AgCo3 (space group P-6m2) by DFT-PBEsol => DOS near E_F (about ±0.4 eV) 0.964 states/eV per atom, spin polarization around the Fermi energy -56.30 %, highest spin moment of any atom 1.626 μB
CdSb2Sn (space group I-42d), (110) surface, film thickness 4.6 Å by SCAN+rVV10 => ionization potential 5.05 eV